{"formula": "GaRb3H6", "sg": "Fm-3m, #225", "xc": "DFT-PBEsol", "bulk modulus B0 [GPa]": 22}
{"formula": "HfK2BrI5", "sg": "I4mm, #107", "xc": "DFT-PBEsol", "lowest q = 0 optical phonon frequency ν_opt (minus sign if imaginary) [cm-1]": -30.11, "ε∞ (isotropic average)": 4.382, "polarization-averaged long-wavelength refractive index": 2.093, "birefringence Δn (ne − no)": -0.041}
{"formula": "PdTlRbF3Br", "sg": "Pm, #6", "case": "-2% isotropic strain within the (001) plane", "xc": "DFT-PBEsol", "volume per atom [A^3/atom]": 22}
{"formula": "wurtzite BeO", "case": "+3.6% shear, axes [0001] and [1-100]", "xc": "DFT-r2SCAN", "average nearest-neighbour interatomic distance [angstrom]": 1.636, "shortest Be–neighbor distance in the first coordination shell [angstrom]": 1.634, "maximum first-shell Be–neighbour separation r_max [angstrom]": 1.659}
{"formula": "ordered W0.5Mo0.5Si2C3", "sg": "P3m1, #156", "xc": "rev-vdW-DF2", "formation energy from the elements [eV/atom]": 0.1}
{"formula": "ordered W0.2Mo0.8C", "sg": "P-6m2, #187", "xc": "DFT-r2SCAN", "bulk resistivity at room temperature [micro-ohm cm]": 9}
{"formula": "GaInNAs", "sg": "Pm, #6", "xc": "SevenNet-l3i5 (machine-learned potential)", "θD^el [K]": 238.1}
{"formula": "ordered Zn0.5Cd0.5S", "sg": "P4/mmm, #123", "xc": "DFT-r2SCAN", "theoretical density [g/cm3]": 5.444, "average nearest-neighbour interatomic distance [angstrom]": 2.641, "mean separation ⟨d⟩ between cadmium and its 6 closest neighbors [angstrom]": 2.642, "mean separation ⟨d⟩ between zinc and its 6 closest neighbors [angstrom]": 2.642}
{"formula": "Ni2PdO4", "sg": "Cmmm", "xc": "DFT-HSE06", "computed electronic band gap [eV]": 3.3}
{"formula": "GaInMgO4", "sg": "R3m, #160", "case": "-3% isotropic strain within the (0001) plane", "xc": "DFT-r2SCAN", "lattice parameter a [angstrom]": 3.242, "c-axis length [angstrom]": 26.02, "theoretical density [g/cm3]": 5.739, "average nearest-neighbour interatomic distance [angstrom]": 1.964, "shortest O–neighbor distance in the first coordination shell [angstrom]": 1.873, "maximum first-shell O–neighbour separation r_max [angstrom]": 2.171}
{"formula": "ordered W0.75Mo0.25S0.75Se1.25", "sg": "P3m1, #156", "case": "-1% isotropic strain within the (0001) plane", "xc": "HISS", "computed minimum direct band gap [eV]": 1.457}
{"formula": "NaN3", "sg": "I4/mcm, #140", "xc": "r2SCAN+D3(BJ)-ATM", "formation energy from the elements [eV/atom]": -0.1, "measured": "NaN3 (R-3m): formation enthalpy = 5.19 kcal/mol, or 0.0563 eV/atom (298 K)"}